{"formula": "rhombohedral ThTcCl", "sg": "R-3m, #166", "xc": "r²SCAN+rVV10", "density of states at the Fermi energy including spin-orbit interaction [per eV per atom]": 0.64}
{"formula": "tetragonal La2Ni4AlSn3", "sg": "P-4m2, #115", "xc": "r²SCAN", "density of states at the Fermi energy including spin-orbit interaction [per eV per atom]": 0.70}